DFT results

Crystal; Symmetry; System; Theory; Remark; Result
titanium disilicide; Cmcm; Si-site Ru, most favorable crystallographically distinct site; RPBE on r²SCAN geometries; not checked against measurements; heat of solution of ruthenium (references: bulk Ru and bulk Si) -0.07 eV
added Ir atom in a-GeS2; -; total charge +1, EF halfway between the band edges, sample mean over cells with the metal at each cell's lowest-energy site; r²SCAN; "not checked against measurements; a learned potential made the glass; the guest binds to a flaw of the glass in some cells; the glass settled further in some cells"; "E_sol (ref. bulk Ir) 0.46 eV; insertion energy relative to an isolated Ir atom -6.64 eV"
Ni3Si; Pm-3m; interstitial Pd; RPBE on r²SCAN geometries; "not checked against measurements; it pushes an atom of Ni off its site"; solution energy of Pd relative to bulk Pd 3.32 eV
intermetallic OsAl; Pm-3m; Al-site vanadium, chemical potentials bounded by the elemental phases or spontaneous vacancy formation, competing compounds not considered; optB86b-vdW on r²SCAN geometries; not checked against measurements; "heat of solution of bulk vanadium at the Os-rich limit -1.10 eV; heat of solution of bulk vanadium at the Al-rich limit -0.36 eV"